DFT results

Pt5Au3 in R-3m by LDA (remark: doubtful) => density of states within about 0.2 eV of the Fermi energy 0.842 states/eV per atom
tetragonal RhPd<sub>4</sub>Zn<sub>5</sub> in P4/mmm, no. 123, uniaxial strain ∥ [001]: +3%, transverse dimensions constant by PBEsol => density of states within about 0.2 eV of the Fermi energy 0.331 states/eV per atom, energy relative to the unstrained structure 8.222 meV atom⁻¹, uniaxial stress σ (positive in tension) 6.214 GPa
tetragonal Ta<sub>4</sub>Rh in I4/m, no. 87, (001) in-plane biaxial strain of -3% by BEEF-vdW => density of states within about 0.2 eV of the Fermi energy 0.707 states/eV per atom
tetragonal Gd<sub>3</sub>S<sub>2</sub>F<sub>4</sub> in I4/mmm, no. 139 by r2SCAN (remark: doubtful: the run may have ended in a false, metastable or unconverged electronic or spin state) => density of states within about 0.2 eV of the Fermi energy 1.243 states/eV per atom, spin polarization ratio near the Fermi energy -94.04 %, largest local magnetic moment (spin contribution) 6.923 μB
Co3CuInSn in P3m1 by r2SCAN => density of states within about 0.2 eV of the Fermi energy 0.551 states/eV per atom
orthorhombic AuIn in Pnma, no. 62, [100] axis strained uniaxially by +2.4% by rev-vdW-DF2 => density of states within about 0.2 eV of the Fermi energy 0.315 states/eV per atom
orthorhombic Zr<sub>2</sub>V<sub>2</sub>CN<sub>3</sub> in Cmmm, no. 65, fixed Ti<sub>2</sub>V<sub>2</sub>CN<sub>3</sub> cell by r2SCAN => density of states within about 0.2 eV of the Fermi energy 0.471 states/eV per atom
hexagonal FeCo<sub>4</sub>Pt in P6/mmm, no. 191, +4.5% shear deformation between [0001] and [11-20] by r2SCAN-L => density of states within about 0.2 eV of the Fermi energy 0.796 states/eV per atom, spin polarization ratio near the Fermi energy -67.44 %, largest local magnetic moment (spin contribution) 2.789 μB
A15 V<sub>3</sub>Al by HSE06 => density of states within about 0.2 eV of the Fermi energy 1.276 states/eV per atom
rhombohedral TaS<sub>2</sub> in R-3m, no. 166, [11-20] axis strained uniaxially by +2.4% by rev-vdW-DF2 => density of states within about 0.2 eV of the Fermi energy 0.532 states/eV per atom, energy relative to the unstrained structure 5.058 meV atom⁻¹, uniaxial stress σ (positive in tension) 3.448 GPa
trigonal Ni<sub>2</sub>CoCuSn<sub>4</sub> in P-3m1, no. 164, fixed Ni<sub>2</sub>AuCuSn<sub>4</sub> cell by HSE06 => density of states within about 0.2 eV of the Fermi energy 0.448 states/eV per atom
monoclinic Cu<sub>3</sub>Ni<sub>3</sub>Sn<sub>2</sub> in Pm, no. 6, (010) in-plane biaxial strain of -1.2% by r2SCAN => density of states within about 0.2 eV of the Fermi energy 0.446 states/eV per atom, energy relative to the unstrained structure 3.344 meV atom⁻¹, average in-plane normal stress (+ tensile, − compressive) -3.301 GPa